DFT results

- NiO (space group Fm-3m), (001) surface, 4.2 Å film: MACE-MPA-0 (machine-learned potential) (remark: not the ground state) surface energy 1.48 J/m^2
- awaruite (FeNi3), (111) facet, slab thickness = 8.1 Å: DFT-PBEsol density of states within about 0.2 eV of the Fermi energy 0.832 states/eV per atom, largest atomic spin magnetic moment 2.888 Bohr magnetons
- CdPb2Cl6 (space group P-31m): PET-OMat-S (machine-learned potential) bulk modulus B 32 GPa
- HgTe (space group F-43m), (110) surface, 11.8 Å film: DFT-r2SCAN (remark: doubtful: it includes the strain energy of another functional's geometry) surface energy 0.16 J/m^2
- Sb4As3Br3 (space group P-1): PBE+D3(BJ) unit-cell parameter a 4.036 Å, unit-cell parameter b 7.314 Å, unit-cell parameter c 9.648 Å
- AgGdS2 (space group R3m, No. 160): MACE-MPA-0 (machine-learned potential) min. optical phonon freq. at Γ (imag. as negative) 32.70 cm⁻¹
- In4PAs2Sb (space group Pm, No. 6), neutral v_{In} (next to 3 As and 1 Sb), relative to the pure elements, supercell of 32 atoms: MACE-MPA-0 (machine-learned potential) defect formation enthalpy ΔH_f 1.74 eV
- Ge2STe (space group Cm, No. 8), (010) facet, slab thickness = 4.0 Å: HSE06@PBE EA 3.71 eV
- PbSbAsO6 (space group P312, No. 149), (11-20) facet, slab thickness = 5.2 Å: vdW-DF (remark: doubtful: it includes the strain energy of another functional's geometry) surface energy 0.67 J/m^2
- V4AgLuO12 (space group P-1, No. 2), neutral vanadium self-interstitial, simulation box of 36 atoms: DFT-r2SCAN calculated max. energy gap near E_F 0.574 eV, calculated highest occupied to lowest unoccupied eigenvalue gap 0.256 eV
- hexagonal close-packed aluminium, (0001) facet, slab thickness = 11.7 Å: AM05 density of states within about 0.2 eV of the Fermi energy 0.428 states/eV per atom
- SD-Li2PNO2, Sn_{P}, 1 in every 6 substituted: r2SCAN0 calculated max. energy gap near E_F 4.777 eV, calculated highest occupied to lowest unoccupied eigenvalue gap 1.592 eV, cell spin magnetic moment 1 Bohr magnetons, largest atomic spin magnetic moment 0.484 Bohr magnetons
- MoHfN2 (space group P-6m2, No. 187), Mn_{Mo}, 1 in every 9 substituted: DFT-PBEsol density of states within about 0.4 eV of the Fermi energy 0.479 states/eV per atom, spin polarisation in the vicinity of the Fermi level 2.23 %, cell spin magnetic moment 4.708 Bohr magnetons, largest atomic spin magnetic moment 3.632 Bohr magnetons
- Nb2Zr3HfC3N3 (space group Pm, No. 6): DFT-PBEsol formation energy -1.37 eV atom⁻¹
- Sn2HfSiO8 (space group Cmm2, No. 35), Al_{Sn} (site 1 of 2), 1 in every 8 substituted: DFT-PBEsol substitutional energy -1.59 eV
- θ-Al2O3 (space group C2/m), (001) surface, 11.0 Å film: PBEsol+D3 calculated minimum direct band gap 2.643 eV [experiment: bulk Al2O3 (hR10, R-3c): band gap 8.7 eV (ceramic, >99% purity)]